Within r2SCAN+rVV10, held-flat layered hexagonal AlN with 6.25% O substituting on the anion sublattice and 2.08% charge-compensating vacancies on the cation sublattice (clamped to the wurtzite phase's (0001) plane at +2% biaxial strain, Al47N45O3 cell) is found to have an effective coordination number of aluminum of 4.0, an average length of bonds to Al of 1.870 angstrom, an effective coordination number of nitrogen of 4.0, an average length of bonds to N of 1.873 angstrom, an effective coordination number of oxygen of 2.8 and an average length of bonds to O of 1.826 angstrom.